Simulation summary

ωB97M-V//ωB97X-D3(BJ) predicts that the gas-phase dissociation Cr(C2H4)(CO)4⁺ → Cr(CO)4 + C2H4⁺ (remark: not checked against measurements; far from the other functionals; the double hybrid and the other functionals disagree; a ground state's spin is unsure) has a dissociation energy (T = 0 K) of 4.60 eV.
ωB97M-V//ωB97X-D3(BJ) gives the gas-phase dissociation SbCl2(OtBu)⁻ → SbCl(OtBu)⁻ + Cl (remark: not checked against measurements) a dissociation energy (T = 0 K) of 3.50 eV.
ωB97M-V//ωB97X-D3(BJ) gives the gas-phase dissociation ScCp2(SH)⁻ → ScCp(SH)⁻ + Cp (remark: not checked against measurements; a ground state's spin is unsure) a dissociation energy (T = 0 K) of 4.27 eV.
ωB97M-V//ωB97X-D3(BJ) gives the gas-phase dissociation WCl5(py)⁺ → WCl4(py) + Cl⁺ (py: pyridine) (remark: not checked against measurements; far from the other functionals) a dissociation energy (T = 0 K) of 7.55 eV.
ωB97M-V//ωB97X-D3(BJ) gives the gas-phase dissociation WCl5(py)⁻ → WCl4(py) + Cl⁻ (py: pyridine) (remark: not checked against measurements) a dissociation energy (T = 0 K) of 2.37 eV.
ωB97M-V//ωB97X-D3(BJ) gives the gas-phase dissociation MnCp(CO)(OH2)⁻ (in loosely held pieces) → Mn(CO)(OH2) + Cp⁻ (remark: not checked against measurements; spin-contaminated) a dissociation energy (T = 0 K) of 2.26 eV.
ωB97M-V//ωB97X-D3(BJ) predicts that the gas-phase dissociation Te(NMe2)2⁺ → Te(NMe2) + NMe2⁺ (rearranged) (remark: not checked against measurements) has a dissociation energy (T = 0 K) of 0.36 eV.
ωB97M-V//ωB97X-D3(BJ) predicts that the gas-phase dissociation Zn(dmp)2⁺ → Zn(dmp) + dmp⁺ (rearranged) (dmp: 3-dimethylaminopropyl) (remark: not checked against measurements) has a dissociation energy (T = 0 K) of 1.77 eV.
ωB97M-V//ωB97X-D3(BJ) gives the gas-phase dissociation Nb(iPr)Cl4⁻ → NbCl4 + iPr⁻ (remark: not checked against measurements) a dissociation energy (T = 0 K) of 4.52 eV.
ωB97M-V//ωB97X-D3(BJ) predicts that the gas-phase dissociation MoCl5(thf)⁻ → MoCl4(thf)⁻ + Cl (thf: tetrahydrofuran) (remark: not checked against measurements; far from the other functionals) has a dissociation energy (T = 0 K) of 2.94 eV.
ωB97M-V//ωB97X-D3(BJ) gives the gas-phase dissociation SeMe(NEt2)⁻ (in loosely held pieces) → SeMe + NEt2⁻ (remark: not checked against measurements) a dissociation energy (T = 0 K) of 1.45 eV.
ωB97M-V//ωB97X-D3(BJ) gives the gas-phase dissociation Cu(nacnac)(CNMe)⁻ → Cu(nacnac) + CNMe⁻ (as loosely held pieces) (CNMe: methyl isocyanide, nacnac: N,N'-dimethyl-2,4-pentanediiminato) (remark: not checked against measurements; the ion is at best metastable; a dipole-bound anion wouldn't show in this basis) a dissociation energy (T = 0 K) of 1.43 eV.
ωB97M-V//ωB97X-D3(BJ) gives the gas-phase dissociation CoCp(CO)(CNMe)⁺ → Co(CO)(CNMe)⁺ + Cp (CNMe: methyl isocyanide) (remark: not checked against measurements; the double hybrid and the other functionals disagree) a dissociation energy (T = 0 K) of 2.88 eV.
ωB97M-V//ωB97X-D3(BJ) gives the gas-phase dissociation Sb(NEtMe)2(OH)⁺ → Sb(NEtMe)2 + OH⁺ (remark: not checked against measurements) a dissociation energy (T = 0 K) of 9.47 eV.